Computed values

With SevenNet-0 (machine-learned potential), we obtain for neutral antisite gallium on the indium sublattice (Ga_In) (site 2 of 2) in In2AlGaO6 in No. 146 (40-atom cell, from the pure elements) a formation energy of -0.6 eV.
Calculations on a neutral molybdenum monovacancy (V_Mo) (site 2 of 2) in MoN in No. 194 (32-atom cell, N-rich) with DFT (PBE) (remark: doubtful) yield a formation energy of -0.8 eV.
Calculations on neutral antisite yttrium on the aluminum sublattice (Y_Al) in YAlO3 in No. 155 (40-atom cell, from the pure elements) with SevenNet-0+D3(BJ) (machine-learned potential) yield a formation energy of -1.5 eV.
Calculations on a neutral nitrogen monovacancy (V_N) (site 1 of 6) in InGa5N6 in No. 8 (36-atom cell, from the pure elements) with DFT (LDA) (remark: doubtful: it includes the strain energy of another functional's geometry) yield a formation energy of 2.7 eV.
With DFT (PBE), we obtain for a neutral Cu interstitial in BaSrCd4P4 in C2/m (30-atom cell, from the pure elements) (remark: doubtful: it includes the strain energy of another functional's geometry) a formation energy of 1.7 eV.
With RPBE, we obtain for neutral antisite zirconium on the tin sublattice (Zr_Sn) (site 2 of 3) in Hf2ZrSn3N8 in No. 1 (28-atom cell, from the pure elements) (remark: doubtful: it includes the strain energy of another functional's geometry) a formation energy of -4.5 eV.
With revPBE, we obtain for a neutral V interstitial in Hf2V2GeSi in P4mm (24-atom cell, from the pure elements) (remark: doubtful: it includes the strain energy of another functional's geometry) a formation energy of 5.3 eV.
In the lab, Cu (Fm-3m) shows a vacancy formation energy of 1.15 eV. With DFT (r2SCAN), we obtain for a neutral Cu vacancy in hcp Cu in P63/mmc (36-atom cell, from the pure elements) (remark: doubtful) a formation energy of 1.0 eV.
Calculations on a neutral N vacancy (site 4 of 6) in Sc3InAl2N6 in P3m1 (48-atom cell, from the pure elements) with DFT (r2SCAN) yield a formation energy of 2.4 eV.
With DFT (PBEsol), we obtain for a neutral germanium monovacancy (V_Ge) (next to 7 Co, 3 Ge and 3 Si) in ordered CoGe0.5Si0.5 in No. 4 (32-atom cell, from the pure elements) a formation energy of 2.0 eV.
With PBE+D3(BJ), we obtain for a neutral Te-on-Sb antisite in a sheet of BiSbTe3 (20-atom cell, from the pure elements) a formation energy of 1.0 eV.
With TPSS, we obtain for neutral interstitial phosphorus (P_i) in AlBNP in No. 160 (28-atom cell, from the pure elements) (remark: doubtful: it includes the strain energy of another functional's geometry) a formation energy of 5.7 eV.
With DFT (LDA), we obtain for a neutral gold monovacancy (V_Au) (site 3 of 4) in Au7Cu in No. 12 (24-atom cell, Au-rich) (remark: doubtful: it includes the strain energy of another functional's geometry) a formation energy of 1.8 eV.
With MACE-MPA-0 (machine-learned potential), we obtain for a neutral phosphorus monovacancy (V_P) (site 2 of 2) in TiP in No. 194 (32-atom cell, P-rich) a formation energy of 2.8 eV.
With DFT (LDA), we obtain for a neutral indium monovacancy (V_In) (site 2 of 3) in ordered In0.6Ga0.4As in No. 8 (30-atom cell, from the pure elements) (remark: doubtful: it includes the strain energy of another functional's geometry) a formation energy of 3.2 eV.
With DFT (r2SCAN), we obtain for a neutral Al vacancy (site 2 of 2) in dhcp Al in P63/mmc (48-atom cell, from the pure elements) (remark: doubtful) a formation energy of 1.0 eV.
Calculations on a neutral aluminum monovacancy (V_Al) in D019 YAl3 in No. 194 (24-atom cell, Al-rich) with LAK (remark: doubtful: it includes the strain energy of another functional's geometry) yield a formation energy of 1.8 eV.
With DFT (LDA), we obtain for a neutral cobalt monovacancy (V_Co) in CoNiSi4 in No. 123 (24-atom cell, from the pure elements) (remark: doubtful: it includes the strain energy of another functional's geometry) a formation energy of 3.5 eV.
With DFT (LDA), we obtain for a neutral phosphorus monovacancy (V_P) (next to 1 Ga and 3 In) in CuPt-ordered In0.5Ga0.5P (28-atom cell, from the pure elements) (remark: doubtful: it includes the strain energy of another functional's geometry) a formation energy of 2.4 eV.
With PBE+D3(BJ), we obtain for a neutral sulfur monovacancy (V_S) in TiMoSSe3 in No. 156 (24-atom cell, from the pure elements) a formation energy of 3.7 eV.
Calculations on neutral interstitial tantalum (Ta_i) in TaMoS3Te in No. 156 (24-atom cell, from the pure elements) with optB88-vdW (remark: doubtful: it includes the strain energy of another functional's geometry) yield a formation energy of 0.0 eV.
Calculations on neutral antisite silicon on the carbon sublattice (Si_C) (next to 1 Hf and 3 Si) in HfSiC2 in No. 186 (32-atom cell, from the pure elements) with DFT (PBEsol) yield a formation energy of 0.7 eV.
Calculations on a neutral cadmium monovacancy (V_Cd) in greenockite (CdS) (36-atom cell, Cd-rich) with PET-OMat-S (machine-learned potential) yield a formation energy of 3.7 eV.
With DFT (PBE), we obtain for a neutral Y vacancy in YSc2N3 in C2/m (24-atom cell, from the pure elements) a formation energy of 8.9 eV.
Calculations on a neutral carbon monovacancy (V_C) (site 3 of 4) in ZrTa7C8 in No. 139 (32-atom cell, from the pure elements) with MACE-MPA-0 (machine-learned potential) yield a formation energy of 0.5 eV.
Calculations on a neutral tin monovacancy (V_Sn) (next to 1 Ge and 3 Sn) in ordered Sn0.5Ge0.25Si0.25 in No. 156 (32-atom cell, from the pure elements) with DFT (r2SCAN) yield a formation energy of 1.1 eV.
With DFT (PBE), we obtain for neutral interstitial cadmium (Cd_i) in Hf2AgCd in No. 99 (under -1.5% of biaxial strain in the (001) plane, 32-atom cell, from the pure elements) a formation energy of 3.5 eV.
Calculations on a neutral indium monovacancy (V_In) in In2AlP2Sb in No. 164 (24-atom cell, from the pure elements) with DFT (r2SCAN) yield a formation energy of 0.6 eV.
Calculations on a neutral Si-on-Ge antisite in GeSiN2O in Cm (30-atom cell, from the pure elements) with DFT (PBE) (remark: doubtful: it includes the strain energy of another functional's geometry) yield a formation energy of -2.8 eV.
Calculations on neutral interstitial germanium (Ge_i) in Pd2Ni2GeSi3 in No. 6 (32-atom cell, from the pure elements) with DFT (PBE) yield a formation energy of 2.7 eV.
With DFT (LDA), we obtain for a neutral hafnium monovacancy (V_Hf) in FeB-type HfSi (32-atom cell, Hf-rich) (remark: doubtful: it includes the strain energy of another functional's geometry) a formation energy of 3.9 eV.
Calculations on a neutral lithium interstitial (Li_i) in SnTi2O6 in No. 5 (36-atom cell, from the pure elements) with DFT (PBEsol) yield a formation energy of -1.5 eV.